First-principles data

ordered MgBiS2I0.5Br0.5 (No. 8) by GGA-PBEsol -> V/N 24.1 Å^3/atom
Rb2P5N (No. 69) by r2SCAN+D3(BJ) -> V/N 30.8 Å^3/atom
ordered CuGaSe1.5Te0.5 (No. 5) by DFT-LDA -> V/N 22.4 Å^3/atom
GeSiC (No. 156), external pressure of 1.5 GPa by DFT-LDA -> V/N 13.3 Å^3/atom
CdPbSnSe2Te (No. 44) by HSE12s -> V/N 28.3 Å^3/atom
stannite Cu2ZnSiTe4 (I-42m) by DFT-LDA -> V/N 25.1 Å^3/atom
La3FeNiAu2 (No. 8) by PET-OMat-S (machine-learned potential) (remark: not the ground state) -> V/N 24.5 Å^3/atom
NbTiMo4 (No. 156) by r2SCAN+SOC -> V/N 15.9 Å^3/atom